DFT results

## Na2GaBS4 (I-4)
DFT-r2SCAN results
distance between the nearest boron and sulfur atoms: 1.94 Å
distance between the nearest gallium and sulfur atoms: 2.28 Å
distance between the nearest sodium and sulfur atoms: 2.69 Å

## YFeRhGe2 (I-4m2)
DFT-r2SCAN results
distance between the nearest iron and germanium atoms: 2.45 Å
distance between the nearest rhodium and germanium atoms: 2.45 Å
distance between the nearest yttrium and germanium atoms: 3.13 Å

## K6WP4 (P63mc)
r²SCAN+rVV10 results
distance between the nearest tungsten and phosphorus atoms: 2.30 Å
distance between the nearest potassium and phosphorus atoms: 3.22 Å

## MgCdTi2O6 (R3)
DFT-r2SCAN results
distance between the nearest titanium and oxygen atoms: 1.87 Å
distance between the nearest magnesium and oxygen atoms: 2.07 Å
distance between the nearest cadmium and oxygen atoms: 2.20 Å

## HfCuSi (Pnma)
DFT-r2SCAN results
distance between the nearest copper and silicon atoms: 2.35 Å
distance between the nearest hafnium and silicon atoms: 2.74 Å

## YRu2B2 (I4/mmm)
DFT-r2SCAN results
distance between the nearest ruthenium and boron atoms: 2.10 Å
distance between the nearest yttrium and boron atoms: 2.97 Å

## Cu3Au2Si (Cm)
DFT-r2SCAN results
distance between the nearest copper and silicon atoms: 2.39 Å
distance between the nearest gold and silicon atoms: 2.48 Å
distance between the nearest copper and gold atoms: 2.56 Å

## CsCeNiS3 (Cmcm)
r²SCAN+rVV10 results
distance between the nearest nickel and sulfur atoms: 2.28 Å
distance between the nearest cerium and sulfur atoms: 2.71 Å
distance between the nearest cesium and sulfur atoms: 3.53 Å

## Rh5GaB2 (Immm)
DFT-r2SCAN results
distance between the nearest rhodium and boron atoms: 2.12 Å
distance between the nearest rhodium and gallium atoms: 2.74 Å

## FeRh4Ir4 (I4/mmm)
DFT-r2SCAN results
distance between the nearest iron and rhodium atoms: 2.66 Å
nearest-neighbour Ir–Ir distance: 2.67 Å

## LaZrSb2 (R-3m)
r²SCAN+rVV10 results
distance between the nearest zirconium and antimony atoms: 2.96 Å
distance between the nearest lanthanum and antimony atoms: 3.20 Å

## CaScAgAu (F-43m)
DFT-r2SCAN results
distance between the nearest calcium and gold atoms: 3.03 Å
distance between the nearest scandium and silver atoms: 3.03 Å

## Hf3Se4 (C2/m)
DFT-r2SCAN results
distance between the nearest hafnium and selenium atoms: 2.64 Å

## SrMgCuSi2 (I-4m2)
DFT-r2SCAN results
nearest-neighbour Si–Si distance: 2.39 Å
distance between the nearest copper and silicon atoms: 2.61 Å
distance between the nearest magnesium and silicon atoms: 2.61 Å
distance between the nearest strontium and silicon atoms: 3.25 Å

## Cs2Tl2ZnF6 (C2/m)
DFT-r2SCAN results
distance between the nearest zinc and fluorine atoms: 2.01 Å
distance between the nearest thallium and fluorine atoms: 2.49 Å
distance between the nearest cesium and fluorine atoms: 2.88 Å

## C12H9BrCl3NO (P-1)
r²SCAN+rVV10 results
distance between the nearest hydrogen and nitrogen atoms: 1.01 Å
distance between the nearest hydrogen and oxygen atoms: 1.01 Å
distance between the nearest carbon and hydrogen atoms: 1.08 Å
distance between the nearest carbon and oxygen atoms: 1.34 Å
nearest-neighbour C–C distance: 1.38 Å
distance between the nearest carbon and chlorine atoms: 1.72 Å